DFT results

gas-phase oxidative addition of CH₃OH to Pt(CH₃)₂ to form PtH(CH₃O)(CH₃)₂ by ωB97X-D3(BJ) → reaction entropy at 298 K and 1 bar -157.0 J/(mol K), zero-point contribution to the reaction enthalpy 2.3 kJ/mol
HNEt2 adsorbed on bare TiN(100), coverage 0.86 per nm², intact by vdW-DF2 (remark: the same calculation in r2SCAN+rVV10 missed its lab check) → adsorption energy (negative if bound) -0.90 eV
a-InGaZnO (In:Ga:Zn = 4:2:3), O atom (bonded to 3 In and 1 Zn; 3.06 Å from the defect) at an O vacancy holding one H (charge -1; as H on metal; the missing O was bonded to 2 In and 2 Ga; nearest metals In at 1.5 Å, Zn at 1.7 Å, In at 2.3 Å, Ga at 2.8 Å and Ga at 3.7 Å) by r2SCAN (remark: not checked against measurements; a learned potential made the glass; metals trap two of the electrons, and in HSE06 such forms are almost never as stable as charge +1; without the cell's charged background, about 0.2 eV higher per unit of positive charge; with the core hole its sign may differ) → initial-state O 1s binding-energy shift (relative to its element's mean in the defect-free film) 0.05 eV, initial-state O 1s binding-energy shift (relative to the same atom without the defect) 0.09 eV
bare monoclinic WO3(001), ordered monolayer of the thiol C12H23F3S (R-SH → RS* + H*, R = 12,12,12-trifluorododecyl, H* on a surface anion) by BEEF-vdW on rev-vdW-DF2 geometries (remark: this kind of calculation missed its lab check; at one density or more, protons moved, so the layer isn't quite the equation's product) → packing density with the lowest energy per molecule (out of 1.84 and 3.69) 3.69 molecules/nm²
a-HfO₂ with an OH site density of 6.7 sites/nm², reaction [I]* + Hf(NMe2)4 → NMe2* + [I]Hf(NMe2)3 (Hf(NMe2)4 = tetrakis(dimethylamido)hafnium) at a full inhibitor layer of iodoethane (bound by EtI → C2H5* + I*; 1.7 per nm²), 1.19 nm² cell by r²SCAN+rVV10 (remark: not checked against measurements; from a constrained structure, not a true saddle; one patch of a glass that a learned potential made; the constraint may raise the top) → transition-state energy (relative to the separated reactants) -0.50 eV
cyclo[C(CH₂CH₃)CH₂CH₂CH₂CHCH]_ads → cyclo[C(CH₂CH₃)CH₂CH₂CHCHCH]_ads + H_ads at the molybdenum (321) surface by optB88-vdW//rev-vdW-DF2 (remark: the same calculation in rev-vdW-DF2 missed its lab check) → activation barrier from the adsorbed reactant 0.72 eV
isolated neutral Ni–Tc diatomic system, lowest electronic state found, the interaction energy over the bare nuclei's repulsion by scalar-relativistic r²SCAN (remark: not checked against measurements) → screening function (0.7 Å apart) 0.0220, screening function (0.8 Å apart) 0.0142
Li/Ta co-substituted wurtzite AlN with cation-site fractions of 16.7% Li and 16.7% Ta, stress-free, one quasi-random Al32Li8Ta8N48 cell, single domain by r2SCAN (remark: not checked against measurements; functionals disagree widely) → piezoelectric constant e33 3.31 C/m²
gas-phase ion-pair formation e⁻ + TaEtCl2 → TaEtCl⁺ (rearranged) + Cl⁻ + e⁻ by r²SCAN-D4//ωB97X-D3(BJ) (remark: not checked against measurements; a ground state's spin is unsure) → thermochemical threshold energy at 0 K 8.09 eV
cluster of 4 Sn atoms on Si(111) terminated by a single H on each top Si atom, lowest flat-lying form by r²SCAN+rVV10 (remark: the flat form isn't level) → shortest Sn-Sn distance within the cluster 2.81 Å, shortest distance to a surface H atom 2.29 Å, net Bader charge on the cluster 0.07 e, net Hirshfeld spin moment on the cluster 0.0 μB, adhesion energy against the free cluster frozen in this shape (positive if bound) 0.51 eV
CH3CH2CH2 adsorbed on Rh(111) by RPBE//rev-vdW-DF2 (remark: the same calculation in rev-vdW-DF2 missed its lab check) → formation energy (against CH4(g) and H2(g)) 2.77 eV
beta-silicon nitride in #176, P interstitial defect (Pᵢ) by r2SCAN → distance from the P atom to its nearest neighbour, N (charge +2) 1.94 Å, distance from the P atom to its nearest neighbour, N (charge +1) 1.89 Å, distance from the P atom to its nearest neighbour, N (charge 0) 1.91 Å, distance from the P atom to its nearest neighbour, N (charge -1) 2.00 Å, distance from the P atom to its nearest neighbour, Si (charge -3) 2.27 Å
aqueous half-reaction [Mn(HO2)(H2O)5]²⁺ + e⁻ ⇌ [Mn(HO2)(H2O)5]⁺, ligand, in any protonation state: peroxide by r²SCAN-D4/SMD//B3LYP-D4 with 12 explicit outer waters (remark: the method's mean absolute error on like measurements is 0.30 V; spin-contaminated) → standard reduction potential vs SHE 0.32 V
clean RuAl(110), O atom (bonded to S) of intact adsorbed SO2, coverage 1.00 per nm² by RPBE ΔSCF on r²SCAN+rVV10 geometries (remark: its lab check passed, but had no case like this) → core-level O 1s binding energy (from the Fermi level, calibrated to one measured line) 529.94 eV
the reaction Ti(CH3CH(CH2)CH3)(N(CH3)2)2Cl* → Ti(N(CH3)2)2Cl* + CH3CH(CH2)CH3* on Al-terminated Al3Ti(110) by harmonic transition-state theory on r²SCAN+rVV10//rev-vdW-DF2 (remark: the same calculation in rev-vdW-DF2 missed its lab check on barriers) → log10 of the forward rate constant in s⁻¹ (200 °C) 7.6, log10 of the forward rate constant in s⁻¹ (300 °C) 8.6, log10 of the forward rate constant in s⁻¹ (400 °C) 9.3, log10 of the backward rate constant in s⁻¹ (300 °C, per site at unit coverages) 2.9
short-circuited WN/wz-AlN/WN heterostructure (W-terminated electrodes, all layers (0001)-oriented), 8 cation planes thick, NiAs-type WN strained to fit the film, abrupt single-domain model by PBEsol on r²SCAN+rVV10 geometries (remark: not checked against measurements) → out-of-plane electric field in the film (negative if it opposes the polarization) 4.1 MV/cm